Calculated properties

DFT-r2SCAN predicts that an As_i center in zinc-blende Ge0.5Si0.5 has a distance from the As atom to its nearest neighbour, Ge (charge +1) of 2.42 Å, a distance from the As atom to its nearest neighbour, Ge (charge 0) of 2.33 Å and a distance from the As atom to its nearest neighbour, Si (charge -1) of 2.21 Å.